Relaxed structures from a DFT study of interstitial H near the interface of Al2O3 on Ge(001)

They can include metastable forms and reference structures, such as a clean host or a free molecule. Learned potentials proposed many of the starting structures, and made any amorphous part.

A periodic cell (Al52Ge96H5O90, charge +1), relaxed in r2SCAN:
243
Lattice="11.3521 0 0 0 11.3521 0 0.9681 0.4424 29.8057" pbc="T T T"
O 8.529 8.722 0.086
Ge 4.412 4.205 0.449
H 7.643 4.553 0.361
Ge 5.037 10.539 0.437
Ge 2.085 1.947 0.521
Ge 7.485 1.407 0.689
Ge 10.661 4.815 0.691
Ge 1.05 6.56 0.812
Ge 7.419 7.439 0.782
Ge 9.886 9.662 0.874
Ge 8.44 5.341 1.45
Ge 3.339 0.27 1.886
Ge 3.095 5.747 1.935
Ge 5.942 2.893 1.977
Ge 0.351 3.031 1.958
Ge 5.881 8.817 2.029
Ge 8.803 0.049 2.209
Ge 0.167 8.394 2.19
Ge 1.729 10.084 3.191
Ge 4.485 7.256 3.318
Ge 10.31 1.551 3.388
Ge 7.34 4.38 3.38
Ge 4.601 1.546 3.497
Ge 1.791 4.337 3.474
Ge 9.979 7.008 3.473
Ge 7.378 10.009 3.581
Ge 0.386 0.118 4.79
Ge 8.836 2.99 4.8
Ge 0.297 5.784 4.838
Ge 5.969 5.874 4.788
Ge 3.083 8.676 4.761
Ge 5.99 0.134 4.94
Ge 3.178 2.957 4.924
Ge 8.868 8.605 4.953
Ge 4.594 4.435 6.248
Ge 1.697 7.235 6.217
Ge 4.523 10.043 6.241
Ge 1.743 1.53 6.284
Ge 7.438 1.58 6.271
Ge 10.26 4.376 6.254
Ge 7.376 7.237 6.294
Ge 10.263 10.109 6.253
Ge 8.86 0.166 7.703
Ge 0.302 2.961 7.694
Ge 5.998 3.002 7.686
Ge 3.146 5.838 7.667
Ge 8.821 5.79 7.675
Ge 0.296 8.649 7.675
Ge 5.946 8.655 7.694
Ge 3.152 11.459 7.701
Ge 4.577 1.552 9.091
Ge 10.249 1.576 9.131
Ge 1.731 4.403 9.085
Ge 7.428 4.389 9.1
Ge 4.543 7.242 9.095
Ge 10.224 7.226 9.099
Ge 1.714 10.058 9.081
Ge 7.395 10.083 9.082
Ge 6.016 0.165 10.546
Ge 3.118 2.945 10.518
Ge 6.002 5.83 10.474
Ge 11.664 5.819 10.539
Ge 3.11 8.648 10.51
Ge 8.797 8.658 10.53
Ge 11.686 11.496 10.507
Ge 8.82 2.977 10.551
Ge 4.582 4.399 11.824
Ge 10.27 4.358 11.948
Ge 7.36 7.227 11.948
Ge 4.519 10.086 11.871
Ge 10.244 10.116 11.88
Ge 1.709 1.526 11.992
Ge 7.445 1.565 12.01
Ge 1.71 7.272 11.967
Ge 5.95 3.043 13.324
Ge 3.188 5.781 13.261
Ge 8.847 5.798 13.326
Ge 5.878 8.678 13.314
Ge 11.629 8.768 13.358
Ge 3.149 11.438 13.404
Ge 8.96 11.518 13.42
Ge 11.575 2.874 13.454
Ge 1.816 4.319 14.64
Ge 7.367 10.097 14.604
Ge 4.66 1.493 14.735
Ge 10.205 7.314 14.695
Ge 7.473 4.341 14.763
Ge 4.48 7.218 14.751
Ge 1.642 10.157 14.907
Ge 10.142 1.64 15.121
Ge 11.773 5.88 15.837
Ge 6.449 0.479 15.996
Ge 6.276 6.07 15.993
Ge 8.568 8.586 16.038
Ge 3.118 2.799 16.106
Ge 2.77 8.362 16.165
Ge 7.891 2.489 16.397
Ge 0.578 0.458 16.578
O 7.48 7.246 16.666
O 1.5 7.061 16.827
H 11.047 5.184 17
O 1.773 1.918 17.086
O 6.374 3.147 17.364
O 9.1 9.522 17.381
H 5.947 11.537 17.4
O 3.579 9.144 17.461
O 3.589 3.559 17.643
O 5.781 5.859 17.715
O 8.698 2.326 18.051
O 11.707 11.012 18.083
O 6.469 9.155 18.183
Al 5.24 4.239 18.399
Al 1.835 3.16 18.574
Al 0.994 6.764 18.599
Al 6.59 7.358 18.56
Al 4.778 9.185 18.688
O 1.689 5.094 18.804
Al 7.044 2.415 18.988
O 11.403 3.066 18.972
Al 8.349 9.378 18.992
O 5.774 1.275 19.198
O 1.272 8.34 19.178
O 10.749 6.213 19.325
O 8.137 7.583 19.386
Al 11.694 9.787 19.388
Al 9.864 2.222 19.537
O 5.049 7.685 19.573
O 6.595 3.96 19.717
O 4.359 4.787 19.825
O 10.059 9.168 19.832
O 4.447 10.406 19.918
Al 11.191 4.584 20.034
O 7.696 10.662 20.041
O 2.488 3.014 20.218
Al 6.013 11.3 20.217
O 8.1 1.895 20.347
Al 2.705 4.93 20.338
Al 9.784 7.439 20.329
O 10.252 0.696 20.544
O 9.761 3.741 20.677
O 1.349 10.706 20.689
Al 5.619 4.43 21.136
O 2.95 6.581 21.084
Al 3.087 10.485 21.082
O 1.054 4.971 21.28
Al 4.521 7.505 21.271
Al 8.533 11.666 21.351
Al 11.605 0.445 21.65
Al 8.406 3.123 21.612
O 5.652 6.13 21.689
O 11.163 7.383 21.715
O 8.771 6.974 21.809
Al 2.711 2.391 21.867
Al 1.392 6.618 21.931
O 3.44 0.659 22.011
O 3.503 9 21.993
O 6.258 11.538 21.986
O 4.561 3.3 22.052
O 6.238 8.519 22.098
O 0.951 1.902 22.313
O 7.253 4.209 22.335
Al 7.069 6.985 22.276
O 8.811 1.672 22.572
O 8.49 10.341 22.674
Al 4.899 0.611 23.059
Al 10.032 7.103 23.053
Al 6.751 9.872 23.108
O 11.256 10.888 23.147
O 2.564 3.256 23.484
O 1.712 6.709 23.592
Al 3.841 9.075 23.748
Al 4.284 3.467 23.801
O 7.389 6.442 23.944
O 5.101 10.385 23.861
Al 0.886 2.695 24.042
Al 9.746 10.252 23.975
Al 7.106 4.585 24.098
O 10.375 5.784 24.229
O 9.993 8.456 24.171
O 4.814 1.838 24.311
Al 8.853 1.839 24.283
O 4.435 7.6 24.348
O 10.28 2.898 24.431
O 5.299 4.776 24.506
Al 1.035 10.905 24.548
O 7.361 2.762 24.586
O 2.576 10.012 24.636
Al 12.123 5.92 24.724
O 7.129 9.129 24.83
O 1.306 1.227 25.038
O 9.012 11.576 24.998
O 0.87 4.234 25.175
Al 9.926 4.404 25.399
Al 4.899 6.349 25.406
Al 7.634 7.474 25.361
O 11.205 10.066 25.578
O 8.146 4.718 25.678
Al 10.716 8.25 25.935
Al 5.147 1.484 26.053
O 12.013 6.97 26.146
O 6.559 0.403 26.184
Al 7.283 3.252 26.343
Al 6.409 9.993 26.262
O 6.325 6.893 26.447
O 9.038 7.637 26.396
Al 3.24 10.134 26.361
O 3.711 0.565 26.453
O 2.773 3.068 26.623
Al 2.11 1.424 26.735
O 3.79 5.872 26.696
Al 8.383 11.695 26.736
O 5.614 3.012 26.819
Al 0.929 3.829 26.948
O 8.483 2.161 26.958
O 2.763 8.49 26.951
O 4.879 9.597 26.966
O 10.457 4.049 27.051
O 1.683 10.96 27.229
Al 2.153 6.812 27.259
O 7.908 9.986 27.308
Al 11.252 10.569 27.429
O 11.941 2.161 27.482
Al 3.526 4.309 27.557
O 10.692 8.908 27.65
O 9.982 11.751 27.571
Al 10.143 2.276 27.767
O 1.829 5.065 27.836
Al 8.957 8.677 27.91
Al 6.347 6.824 28.248
Al 3.858 8.612 28.435
O 6.228 5.175 28.836
O 7.912 7.54 28.849
H 5.594 10.456 28.893
O 2.586 1.358 29.005
O 2.484 7.351 28.971
Al 2.123 11.034 28.997
H 11.245 4.858 29.09
O 5.182 7.734 29.081
O 11.762 10.767 29.315
O 3.979 3.74 29.351
O 9.635 2.562 29.456
O 3.303 9.93 29.454
O 7.331 0.723 29.686

A periodic cell (Al52Ge96H5O90, charge +1), relaxed in HSE06:
243
Lattice="11.3521 0 0 0 11.3521 0 0.9681 0.4424 29.8057" pbc="T T T"
O 8.529 8.759 0.08
Ge 4.968 10.541 0.449
Ge 2.065 1.968 0.533
Ge 4.38 4.261 0.481
Ge 7.359 1.39 0.823
Ge 10.631 4.921 0.792
Ge 1.101 6.587 0.82
Ge 7.468 7.465 0.819
Ge 9.891 9.7 0.85
Ge 3.338 0.326 1.912
Ge 5.924 2.999 1.982
Ge 0.333 3.06 1.952
Ge 3.086 5.767 1.972
Ge 5.839 8.802 1.991
Ge 8.847 5.889 2.118
Ge 0.246 8.498 2.091
Ge 8.833 0.074 2.187
Ge 1.756 10.142 3.243
Ge 10.303 1.592 3.41
Ge 7.355 4.441 3.402
Ge 4.479 7.272 3.356
Ge 4.619 1.593 3.534
Ge 1.778 4.338 3.491
Ge 7.343 10.03 3.535
Ge 10.195 7.255 3.64
Ge 0.365 0.151 4.799
Ge 8.807 2.994 4.806
Ge 5.937 5.876 4.807
Ge 3.087 8.701 4.78
Ge 5.996 0.146 4.927
Ge 3.164 2.967 4.933
Ge 0.323 5.771 4.889
Ge 8.776 8.678 4.981
Ge 1.734 1.539 6.308
Ge 7.424 1.582 6.294
Ge 4.569 4.443 6.28
Ge 10.225 4.382 6.272
Ge 7.351 7.227 6.318
Ge 1.705 7.264 6.258
Ge 4.526 10.068 6.257
Ge 10.257 10.126 6.272
Ge 3.149 0.119 7.707
Ge 8.844 0.172 7.711
Ge 0.283 2.971 7.691
Ge 5.983 3.007 7.689
Ge 3.134 5.849 7.682
Ge 8.811 5.804 7.688
Ge 0.279 8.663 7.685
Ge 5.939 8.672 7.698
Ge 4.567 1.561 9.114
Ge 10.242 1.579 9.141
Ge 1.709 4.411 9.1
Ge 7.415 4.393 9.112
Ge 10.212 7.235 9.123
Ge 4.538 7.255 9.111
Ge 1.708 10.068 9.094
Ge 7.39 10.088 9.105
Ge 3.094 2.947 10.518
Ge 8.807 2.977 10.548
Ge 5.992 5.837 10.471
Ge 11.652 5.824 10.548
Ge 3.099 8.652 10.508
Ge 8.785 8.655 10.54
Ge 11.679 11.503 10.505
Ge 6.012 0.174 10.552
Ge 4.565 4.403 11.822
Ge 4.514 10.087 11.877
Ge 10.233 10.123 11.886
Ge 1.69 1.53 12.011
Ge 7.44 1.571 12.026
Ge 10.257 4.355 11.958
Ge 7.352 7.22 11.964
Ge 1.698 7.28 11.982
Ge 5.934 3.051 13.31
Ge 3.175 5.781 13.255
Ge 8.83 5.785 13.33
Ge 5.868 8.674 13.307
Ge 11.624 8.777 13.357
Ge 3.144 11.439 13.394
Ge 8.957 11.521 13.417
Ge 11.552 2.868 13.461
Ge 1.8 4.317 14.639
Ge 7.36 10.097 14.597
Ge 4.649 1.503 14.723
Ge 10.19 7.316 14.688
Ge 7.449 4.331 14.777
Ge 4.472 7.209 14.754
Ge 1.65 10.158 14.918
Ge 10.128 1.626 15.153
Ge 11.77 5.895 15.831
Ge 6.456 0.504 15.969
Ge 6.259 6.063 15.993
Ge 8.55 8.579 16.032
Ge 3.101 2.792 16.102
Ge 2.779 8.359 16.156
Ge 7.929 2.484 16.367
Ge 0.575 0.437 16.56
O 7.454 7.25 16.667
O 1.506 7.063 16.818
H 11.047 5.217 17.009
O 1.766 1.904 17.075
O 6.369 3.136 17.373
O 9.096 9.494 17.381
H 5.955 11.518 17.361
O 3.594 9.117 17.462
O 3.573 3.541 17.642
O 5.785 5.842 17.718
O 8.701 2.334 18.039
O 11.711 10.986 18.068
O 6.479 9.151 18.206
Al 5.247 4.216 18.391
Al 6.602 7.346 18.54
Al 1.84 3.138 18.565
Al 0.987 6.75 18.581
Al 4.785 9.169 18.686
O 1.679 5.08 18.802
Al 7.04 2.393 18.96
O 11.41 3.051 18.968
Al 8.35 9.358 18.985
O 5.786 1.245 19.204
O 1.261 8.316 19.181
O 10.748 6.199 19.324
O 8.14 7.565 19.386
Al 11.694 9.77 19.366
Al 9.864 2.218 19.516
O 5.06 7.668 19.568
O 6.595 3.923 19.736
O 4.359 4.767 19.819
O 10.062 9.152 19.831
O 4.454 10.38 19.925
Al 11.198 4.57 20.014
O 7.71 10.638 20.05
O 2.485 3.001 20.22
Al 6.026 11.27 20.211
O 8.112 1.867 20.318
Al 2.701 4.914 20.32
Al 9.784 7.425 20.319
O 10.271 0.692 20.541
O 9.757 3.732 20.655
O 1.358 10.683 20.687
Al 5.607 4.415 21.127
O 2.946 6.561 21.075
Al 3.094 10.461 21.08
Al 4.516 7.479 21.249
O 1.053 4.949 21.271
Al 8.563 11.656 21.321
Al 11.624 0.428 21.637
Al 8.385 3.115 21.563
O 5.643 6.112 21.696
O 11.16 7.359 21.717
O 8.768 6.969 21.814
Al 2.722 2.382 21.866
Al 1.387 6.592 21.916
O 3.438 0.639 22.013
O 3.513 8.976 22.001
O 6.244 11.491 21.99
O 4.549 3.292 22.057
O 6.236 8.494 22.115
O 0.967 1.879 22.322
O 7.253 4.201 22.326
Al 7.064 6.964 22.275
O 8.808 1.672 22.54
O 8.496 10.337 22.663
Al 10.03 7.09 23.045
Al 4.892 0.577 23.056
Al 6.754 9.864 23.086
O 11.271 10.875 23.146
O 2.568 3.235 23.504
O 1.708 6.674 23.579
Al 4.293 3.444 23.801
Al 3.857 9.046 23.752
O 7.386 6.418 23.947
Al 9.754 10.233 23.941
O 5.108 10.361 23.878
Al 0.895 2.667 24.035
Al 7.107 4.569 24.079
Al 8.857 1.813 24.246
O 10.372 5.773 24.228
O 10.004 8.445 24.17
O 4.821 1.811 24.303
O 10.292 2.855 24.437
O 4.425 7.585 24.409
O 7.367 2.734 24.543
O 5.301 4.75 24.528
Al 1.046 10.891 24.544
O 2.587 10.001 24.633
Al 12.117 5.913 24.717
O 7.135 9.099 24.824
O 1.314 1.212 25.045
O 9.034 11.553 24.976
O 0.833 4.224 25.187
Al 9.942 4.375 25.371
Al 4.897 6.318 25.439
Al 7.633 7.45 25.359
O 11.225 10.051 25.584
O 8.162 4.674 25.655
Al 10.711 8.244 25.924
Al 5.175 1.447 26.036
O 12.012 6.969 26.136
Al 6.403 9.95 26.242
O 6.574 11.705 26.156
Al 7.295 3.205 26.283
O 9.037 7.619 26.397
Al 3.242 10.129 26.352
O 3.72 0.567 26.454
O 6.341 6.86 26.47
Al 2.124 1.418 26.727
O 2.739 3.087 26.675
O 3.763 5.862 26.728
Al 8.378 11.638 26.691
O 5.667 2.943 26.81
O 8.494 2.108 26.894
Al 0.912 3.819 26.952
O 2.751 8.499 26.965
O 4.872 9.592 26.959
O 10.426 4.002 27.056
O 1.696 10.964 27.221
Al 2.136 6.83 27.265
O 7.903 9.947 27.307
Al 11.269 10.548 27.42
O 11.932 2.137 27.469
Al 10.153 2.208 27.614
Al 3.432 4.347 27.622
O 10.694 8.894 27.644
O 9.974 11.725 27.569
O 1.749 5.082 27.864
Al 8.967 8.65 27.917
Al 6.397 6.814 28.275
Al 3.884 8.609 28.42
O 6.295 5.188 28.918
O 8.002 7.462 28.901
H 5.554 10.526 28.873
O 2.58 1.363 29.025
O 2.542 7.318 28.972
Al 2.14 11.036 28.985
O 5.239 7.767 29.06
H 11.03 5.068 29.215
H 9.364 3.605 29.347
O 11.771 10.778 29.284
O 9.487 2.648 29.364
O 3.955 3.782 29.369
O 3.303 9.917 29.446
O 7.278 0.749 29.738

A periodic cell (Al52Ge96H5O90, charge +1), relaxed in HSE06:
243
Lattice="11.3521 0 0 0 11.3521 0 0.9681 0.4424 29.8057" pbc="T T T"
O 8.526 8.774 0.071
Ge 5.024 10.637 0.441
Ge 2.067 1.971 0.523
Ge 4.395 4.247 0.475
Ge 7.511 1.443 0.828
Ge 10.596 4.894 0.762
Ge 1.083 6.549 0.817
Ge 7.468 7.48 0.828
Ge 9.887 9.723 0.853
Ge 3.357 0.356 1.918
Ge 0.306 3.042 1.927
Ge 5.977 2.984 1.962
Ge 3.087 5.753 1.961
Ge 5.848 8.842 1.98
Ge 8.848 5.888 2.113
Ge 0.26 8.497 2.058
Ge 8.807 11.384 2.254
Ge 1.766 10.143 3.226
Ge 4.477 7.283 3.329
Ge 10.303 1.572 3.411
Ge 7.351 4.449 3.4
Ge 4.648 1.619 3.53
Ge 1.77 4.317 3.47
Ge 10.203 7.262 3.621
Ge 7.336 9.998 3.585
Ge 0.378 0.147 4.795
Ge 8.81 2.992 4.795
Ge 5.937 5.887 4.796
Ge 3.09 8.699 4.768
Ge 5.992 0.148 4.935
Ge 3.166 2.964 4.924
Ge 0.325 5.764 4.868
Ge 8.783 8.649 5
Ge 1.709 7.254 6.244
Ge 1.746 1.529 6.305
Ge 7.433 1.58 6.292
Ge 4.566 4.447 6.266
Ge 10.232 4.372 6.261
Ge 7.354 7.206 6.33
Ge 4.527 10.06 6.255
Ge 10.265 10.118 6.265
Ge 8.852 0.161 7.707
Ge 0.292 2.961 7.684
Ge 5.982 3.006 7.675
Ge 3.136 5.844 7.679
Ge 8.814 5.777 7.687
Ge 0.283 8.65 7.675
Ge 5.943 8.664 7.696
Ge 3.152 11.458 7.707
Ge 4.579 1.55 9.101
Ge 10.251 1.567 9.136
Ge 1.717 4.398 9.1
Ge 7.409 4.378 9.113
Ge 4.543 7.246 9.111
Ge 10.218 7.213 9.107
Ge 1.711 10.051 9.088
Ge 7.397 10.074 9.103
Ge 6.017 0.162 10.545
Ge 3.117 2.934 10.513
Ge 8.799 2.953 10.538
Ge 5.997 5.832 10.478
Ge 11.652 5.808 10.542
Ge 3.101 8.64 10.507
Ge 8.787 8.62 10.527
Ge 11.687 11.486 10.502
Ge 4.586 4.384 11.831
Ge 10.221 4.357 11.938
Ge 4.518 10.079 11.871
Ge 10.246 10.077 11.861
Ge 1.717 1.51 11.997
Ge 7.439 1.553 12.029
Ge 7.358 7.208 11.983
Ge 1.703 7.261 11.974
Ge 3.18 5.763 13.244
Ge 5.956 3.042 13.338
Ge 5.872 8.677 13.311
Ge 11.56 2.873 13.389
Ge 8.804 5.747 13.366
Ge 11.624 8.745 13.355
Ge 3.176 11.434 13.406
Ge 8.924 11.427 13.378
Ge 1.759 4.315 14.601
Ge 4.506 7.172 14.736
Ge 10.182 7.297 14.692
Ge 7.328 10.091 14.662
Ge 4.678 1.502 14.758
Ge 7.476 4.255 14.86
Ge 1.7 10.094 14.9
Ge 10.277 1.441 15.004
Ge 11.763 5.885 15.846
Ge 6.528 0.587 16.021
Ge 3.008 2.751 16.032
Ge 6.285 6.03 16
Ge 8.546 8.549 16.053
Ge 8.325 2.338 16.194
Ge 2.812 8.304 16.16
Ge 0.64 0.343 16.55
O 7.483 7.194 16.695
O 1.514 7.041 16.827
H 11.061 5.189 17.027
O 1.732 1.85 17.053
O 9.096 9.47 17.396
H 6.084 0.313 17.453
O 6.195 3.288 17.512
O 3.397 3.608 17.549
O 3.576 9.107 17.467
O 5.65 5.921 17.686
O 8.734 2.456 17.933
O 11.679 10.962 18.071
Al 4.979 4.29 18.2
O 6.457 9.128 18.172
Al 1.811 3.158 18.565
Al 0.997 6.738 18.607
Al 6.573 7.344 18.55
Al 4.773 9.167 18.688
O 1.732 5.105 18.83
Al 7.003 2.47 18.885
O 11.415 3.066 18.969
Al 8.343 9.33 18.997
O 5.784 1.274 19.21
O 1.265 8.307 19.195
O 10.755 6.183 19.34
O 8.121 7.544 19.393
Al 11.689 9.753 19.385
Al 9.868 2.214 19.505
O 5.05 7.681 19.596
O 4.451 4.692 19.801
O 10.058 9.128 19.845
O 4.448 10.394 19.911
O 8.195 1.752 20.112
O 6.899 3.802 20.105
Al 11.167 4.556 20.061
O 7.678 10.584 20.061
O 2.511 2.993 20.203
Al 6.022 11.288 20.202
Al 2.753 4.886 20.337
Al 9.777 7.403 20.333
O 10.312 0.679 20.558
O 9.722 3.713 20.633
O 1.372 10.672 20.685
O 2.983 6.519 21.109
Al 3.106 10.469 21.081
Al 5.644 4.413 21.177
Al 8.58 0.317 21.254
Al 8.155 3.19 21.328
O 1.071 4.911 21.281
Al 4.535 7.495 21.287
Al 11.656 0.423 21.639
O 5.648 6.115 21.702
O 11.169 7.32 21.734
O 8.763 6.974 21.83
Al 2.718 2.402 21.878
Al 1.401 6.547 21.935
O 3.429 0.652 22.02
O 3.516 8.985 22.009
O 6.199 11.467 21.984
O 4.497 3.356 22.074
O 6.228 8.483 22.145
O 0.979 1.882 22.321
Al 7.066 6.949 22.311
O 8.578 1.74 22.41
O 7.259 4.23 22.473
O 8.501 10.37 22.653
Al 4.878 0.58 23.064
Al 10.026 7.09 23.06
Al 6.751 9.887 23.069
O 11.276 10.896 23.149
O 2.548 3.242 23.534
O 1.715 6.628 23.6
Al 4.272 3.48 23.826
Al 3.85 9.065 23.764
Al 9.754 10.257 23.934
O 5.1 10.376 23.902
Al 0.869 2.67 24.031
O 7.387 6.45 23.997
Al 8.816 1.851 24.088
Al 7.118 4.607 24.162
O 9.999 8.463 24.169
O 4.84 1.844 24.286
O 10.264 2.854 24.333
O 10.348 5.781 24.25
O 4.414 7.601 24.415
O 5.301 4.764 24.582
O 2.569 10.015 24.639
Al 1.038 10.921 24.557
O 7.411 2.704 24.713
Al 12.088 5.918 24.742
O 7.141 9.141 24.83
O 9.008 11.635 24.926
O 1.277 1.239 25.082
O 12.111 4.22 25.206
Al 9.952 4.33 25.348
Al 7.632 7.498 25.384
Al 4.888 6.35 25.461
O 11.187 10.091 25.57
O 8.165 4.689 25.728
Al 10.7 8.275 25.931
Al 5.161 1.468 26.02
O 11.994 6.994 26.145
Al 6.378 9.968 26.244
O 6.564 11.723 26.157
O 3.712 0.577 26.427
Al 7.227 3.286 26.38
O 9.037 7.654 26.418
Al 3.23 10.137 26.36
O 6.331 6.905 26.486
O 2.726 3.104 26.643
Al 8.371 11.622 26.624
O 3.752 5.877 26.737
Al 2.133 1.433 26.762
O 5.588 2.971 26.836
Al 0.895 3.792 26.966
O 10.377 3.859 27.021
O 2.744 8.505 26.97
O 4.859 9.612 26.974
O 1.687 10.972 27.221
Al 2.125 6.835 27.269
O 7.909 9.976 27.297
O 9.965 0.474 27.442
O 8.182 2.107 27.357
Al 11.25 10.611 27.4
O 11.994 2.146 27.609
Al 3.428 4.348 27.612
O 10.687 8.956 27.641
O 1.727 5.082 27.841
Al 10.22 2.236 27.895
Al 8.969 8.678 27.941
H 7.696 1.863 28.179
Al 6.383 6.84 28.292
Al 3.857 8.611 28.443
O 6.259 5.197 28.881
O 7.987 7.49 28.909
H 5.555 10.591 28.889
O 2.669 1.338 29.006
O 2.534 7.307 28.973
Al 2.115 11.045 28.993
O 5.229 7.794 29.08
H 10.986 5.062 29.192
O 11.724 10.861 29.273
O 3.945 3.789 29.366
O 9.668 2.532 29.538
O 3.256 9.909 29.463
O 7.297 0.89 29.697
